First-principles data

Calculations on the dissociation of adsorbed HCOOH into adsorbed COOH and H on Mo(110) with 1.7 preadsorbed ethylbenzene molecules per nm² (1.75 nm² cell, PhEt: ethylbenzene) with rev-vdW-DF2 (remark: this method missed its lab check on clean surfaces' barriers; the barrier may be too high, as the path starts above the reactants' lowest state; the search may have missed a lower arrangement of the layer; the clean surface's cell may differ in width) yield an energy of the transition state less that on the clean surface, both relative to the gas of 0.00 eV. With r²SCAN+rVV10//rev-vdW-DF2, we obtain for Ru(CH₂CHCHCH₂)* → Ru(CH₂CHCHCH)* + H* on Ru(0001) precovered with 11.8 O/nm² (simulation cell of 1.02 nm² in the surface plane) (remark: the same calculation in rev-vdW-DF2 missed its lab check on clean surfaces' barriers; the barrier may be too high, as the path starts above the reactants' lowest state; it binds differently on the clean surface) an energy of the transition state less that on the clean surface, both relative to the gas of 1.81 eV.